Computed values

At the LAK on r2SCAN geometries level, an In atom (bonded to 5 O at 2.02 to 2.36 Å) in low-density amorphous structure of InGaZnO₄ at 5.24 grams per cubic centimetre (pristine structure from quench run 4) (remark: such values missed their lab check, which had only other elements; a learned potential made the glass) shows a ¹¹⁵In C_Q of 144 MHz.
At the r2SCAN+rVV10 level, restructured a-Al₂O₃ with F after adsorption of 7.2 HF molecules per nm² (simulation cell with a 1.11 nm² cross-section parallel to the surface) (remark: a rebuilt layer, which a real surface needn't reach; from a provisional projection; one patch of a glass that a learned potential made) shows an ICOHP(H-O), mean for added H bonded to 1 O of -9.10 eV and an avg. H-O bond order from ICOBI, added H on 1 O of 0.74.
According to DD-RSH-CAM, substitutional Cu on the Li site (CuLi) in trigonal LN (remark: a charge may not be stable; this method missed its lab check on levels) has a 0–0 transition energy for electron capture starting from charge state +2 of 4.52 eV, a Franck–Condon relaxation energy on electron trapping by the +2 charge state of 1.36 eV, an average phonon energy ⟨ħω⟩ for electron trapping at a defect of charge +2 of 73 meV, a lower limit of the Huang-Rhys parameter for electron capture at q = +2 of 18.6, a classical electron capture barrier for charge state +2 of 1.84 eV and a peak emission energy E_em for electron capture at charge +2 (if radiative) of 3.16 eV.
At the HSE06 ΔSCF on r2SCAN+rVV10 geometries level, a C atom (bonded to 3 H and N; one of 2 alike) of intact adsorbed SiMe3(NMe2) on clean (101̄0)-oriented AlN surface (coverage = 1.08/nm2) (remark: its lab check passed, but had no case like this; at best metastable, as a reacted form is lower) shows a C 1s binding energy (referenced to the vacuum level of the adsorbate-free surface, calibrated to one measured line) of 290.96 eV.
According to ωB97M-V//r2SCAN+rVV10, the etch step (*O)3Si(OH) + HF(g) + NH3(g) → (*O)3SiF + H2O(g) + NH3(g) (HF replacing OH, with NH3 as the proton's relay) on amorphous SiO₂ surface bearing 4.1 OH per square nanometre (initial d(Si–O) = 1.59, 1.61, 1.64, 1.65 Å at one Si site, 1.45 nm² supercell) (remark: r2SCAN+rVV10 missed its lab check on barriers; one patch of a glass that a learned potential made; one site of one small amorphous model; the saddle covers only part of the step; the surface is metastable, as it has a lower form) has an energy barrier from the adsorbed state of 1.02 eV, a transition-state energy vs. reactants at infinite separation of -0.59 eV, a reverse barrier from the adsorbed products of 0.89 eV and a max_(i<j) (E_j − E_i) along the reaction path, including desorption of 1.28 eV.
According to r2SCAN+rVV10, the reaction Ru(dmbd)(CO)3 → C9H9O3Ru* + H* (dissociative adsorption; dmbd = 2,3-dimethylbutadiene) on bare Ru(0001) (1.01 nm² cell) has a ΔE_ZPE of the intrinsic activation barrier (adsorbed state → TS) of -0.20 eV, a zero-point vibrational energy (ZPVE) correction to the TS energy, relative to the separated reactants of -0.19 eV and a ΔZPE_ads before reaction of 0.00 eV.
At the rev-vdW-DF2 level, Co/Si-terminated CoSi(100) with adsorbed CH₃NHCCH₂ (remark: this method missed its lab check) shows a reaction energy to form it from the gases CH₄, NH₃ and H₂ of 2.50 eV.
At the rev-vdW-DF2 level, the reaction Ti(CH3CH(CH3)O)2* → Ti(CH3CH(CH3)O)(CH3C(CH3)O)* + H* on Al-terminated γ-TiAl(110) (remark: this method missed its lab check; the barrier may be too low, as DFT didn't follow the whole path) shows an E_a from the adsorbed reactant of 0.89 eV.